- rhombohedral bismuth(III) telluride, S-for-Te substitution (S<sub>Te</sub>), at the 6c lattice site, which has 3 bismuth and 2 tellurium atoms as neighbours (mean distance 3.36 Å): HSE06 (remark: this method missed its lab check) only stable charge 0.00 e
- ordered In<sub>0.25</sub>Al<sub>0.75</sub>As (P-43m, no. 215), Y-for-Al substitution (Y<sub>Al</sub>), ordered alloy: HSE06 only stable charge 0.00 e
- ordered AlSb<sub>0.125</sub>As<sub>0.875</sub> (F-43m, no. 216), Gd-for-Al substitution (Gd<sub>Al</sub>), site 16e of an ordered alloy, 4 As neighbours, ⟨d⟩ = 2.48 Å: HSE06 only stable charge 0.00 e
- tetragonal lead titanium oxide (P4mm, no. 99), Cd-for-Pb substitution (Cd<sub>Pb</sub>): HSE06 only stable charge 0.00 e
- luzonite Ga<sub>0.75</sub>Al<sub>0.25</sub>As (P-43m, no. 215), Sc-for-Ga substitution (Sc<sub>Ga</sub>), ordered alloy: DD-RSH-CAM only stable charge 0.00 e
- CaF<sub>2</sub> (calcium fluoride) (Fm-3m, no. 225), Sr-for-Ca substitution (Sr<sub>Ca</sub>): r2SCAN with HSE06 band edges only stable charge 0.00 e
- ordered Mg<sub>0.5</sub>Zn<sub>0.5</sub>Se (P-4m2, no. 115), Ca-for-Zn substitution (Ca<sub>Zn</sub>), ordered alloy: HSE06 only stable charge 0.00 e
- cubic strontium titanium oxide (Pm-3m, no. 221), Ba-for-Sr substitution (Ba<sub>Sr</sub>): DD-RSH-CAM (remark: a further charge may be stable) only stable charge 0.00 e
- ordered AlSb<sub>0.75</sub>As<sub>0.25</sub> (P-43m, no. 215), In-for-Al substitution (In<sub>Al</sub>), ordered alloy: DD-RSH-CAM only stable charge 0.00 e
- wurtzite cadmium(II) sulfide (P6<sub>3</sub>mc, no. 186), Ca-for-Cd substitution (Ca<sub>Cd</sub>): r2SCAN+rVV10 with HSE06 band edges only stable charge 0.00 e
- ordered Mg<sub>0.25</sub>Zn<sub>0.75</sub>Se (P-43m, no. 215), Be-for-Zn substitution (Be<sub>Zn</sub>), ordered alloy: DD-RSH-CAM only stable charge 0.00 e
- sphalerite-type cadmium telluride, Zn-for-Cd substitution (Zn<sub>Cd</sub>): DD-RSH-CAM only stable charge 0.00 e
- ordered Mg<sub>0.75</sub>Cd<sub>0.25</sub>Te (P-43m, no. 215), S-for-Te substitution (S<sub>Te</sub>), ordered alloy: DD-RSH-CAM only stable charge 0.00 e
- galena (PbS) (Fm-3m), Mn on Pb's site: DD-RSH-CAM (remark: this method missed its lab check) only stable charge 0.00 e
- Bi<sub>3</sub>SbTe<sub>6</sub> (R-3m, no. 166), O-for-Te substitution (O<sub>Te</sub>), ordered alloy, Wyckoff 6c, site NN: 3 Bi, d<sub>avg</sub> = 3.07 Å: r2SCAN+rVV10 with HSE06 band edges (remark: a lower state may be missing; this method missed its lab check) only stable charge 0.00 e
- ordered GeSe<sub>0.75</sub>S<sub>0.25</sub> (P-1, no. 2), Pb-for-Ge substitution (Pb<sub>Ge</sub>), ordered alloy, 2i site coordinated by 1 S and 2 Se, mean distance 2.53 Å: HSE06 only stable charge 0.00 e